Simulation summary

Formula, Space group, Case, Theory, Remark, Result
ZrNbSn2S8, Pm, "Bi substituting for Sn (site 2 of 2), 1 in 8", rVV10, -, density of states within about 0.4 eV of the Fermi level 0.212 states/eV per atom
hexagonal PdNiSi, P-62m, -, PBEsol, -, formation energy -0.6 eV/atom
tetragonal AlRu4Sc2Mg, P4/mmm, "neutral Sc antisite on the Mg site, 32-atom supercell, elemental reference states", PBEsol, -, formation energy -1.6 eV
monoclinic Ir6TiHf3Sc4, Cm, -, PBEsol, -, density of states within about 0.4 eV of the Fermi level 0.435 states/eV per atom; energy of mixing from Sc2Hf2Ir3 and Sc2Ti2Ir3 in the R-3m structure 8.391 meV/atom
hexagonal AuCuO2, P63/mmc, "(10-10) slab, t_film = 7.7 Å", r2SCAN+D4, -, net magnetic moment 0.0 μB/atom
TiPdGe, F-43m, "neutral Pd vacancy, 48-atom cell, from the pure elements", WC, doubtful: it includes the strain energy of another functional's geometry, formation energy 2.4 eV
tetragonal RhIr2Cr, I4/mmm, "(100) slab, t_film = 5.7 Å", PBEsol+DMFT, -, calculated band gap 0.0 eV
monoclinic Ga2Zn3Ag2, C2/m, "(001) slab, t_film = 6.5 Å", HSE06, -, density of states within about 0.2 eV of the Fermi level 0.266 states/eV per atom